Calculated properties

At the r²SCAN level, V_Si near the interface of HfO2 over SiO2 on Si0.75Ge0.25(001) biaxially strained to Si (4.5 Å into the Si0.75Ge0.25 from interface 4, the lower (001) face of Si0.75Ge0.25 against SiO2, at a site bonded to 1 Ge + 3 Si) (remark: one site in one model; shallow levels aren't counted; includes a wider rearrangement of the stack) shows a charge state with minimum formation energy at the Si0.75Ge0.25 VBM of 0.00 e and a stable charge q at the Si0.75Ge0.25 conduction-band edge Fermi level position of -2 e.